DFT results

DFT-PBE predicts that CoGe₂Pd (P2₁) has a mean distance d_avg of the 13 nearest atoms from the Co site of 2.792 Å.